GaPdLi2 [F-43m]; PBEsol; second-order elastic constant C44 57.36 GPa; Hill-averaged Poisson ratio 0.319
TiPd [P4/mmm]; SevenNet-0 (machine-learned potential); second-order elastic constant C44 42.54 GPa; Hill-averaged Poisson ratio 0.441; polycrystalline longitudinal sound velocity 4.599 km/s; transverse sound velocity v_t of the polycrystalline aggregate 1.495 km/s; Θ_D (elastic) 202.0 K
SnCu2Ag [P-6m2]; PBEsol; second-order elastic constant C44 25.42 GPa; directionally averaged bare plasma frequency 8.138 eV; ω_p (basal plane) 8.275 eV; Drude plasma frequency for light polarized along c 7.857 eV; (ρλ)_avg over directions 7.884 10⁻¹⁶ Ω m²; product of resistivity and electron mean free path in the ab plane 7.821 10⁻¹⁶ Ω m²
AlInNSb [P3m1]; PET-OMAD-S (machine-learned potential); second-order elastic constant C44 14.00 GPa; Hill-averaged Poisson ratio 0.392; polycrystalline longitudinal sound velocity 4.054 km/s; transverse sound velocity v_t of the polycrystalline aggregate 1.711 km/s; Θ_D (elastic) 207.5 K